{"compound": "La2Pt4Ga3Sn", "space_group": "P-4m2", "method": "r2SCAN", "R(450 nm) [%]": 45, "R(550 nm) [%]": 52, "R(633 nm) [%]": 59, "R(650 nm) [%]": 60}
{"compound": "MnFe₄B₂P", "space_group": "No. 140", "method": "r2SCAN", "R(450 nm) [%]": 47, "R(550 nm) [%]": 52, "R(633 nm) [%]": 54, "R(650 nm) [%]": 55}
{"compound": "La₂Au₃ZnGa₄", "space_group": "No. 115", "method": "r2SCAN", "R(450 nm) [%]": 49, "R(550 nm) [%]": 55, "R(633 nm) [%]": 55, "R(650 nm) [%]": 54}
{"compound": "Ce₆Mg₂₃Sn", "space_group": "No. 225", "method": "r2SCAN", "R(450 nm) [%]": 61, "R(550 nm) [%]": 60, "R(633 nm) [%]": 59, "R(650 nm) [%]": 60}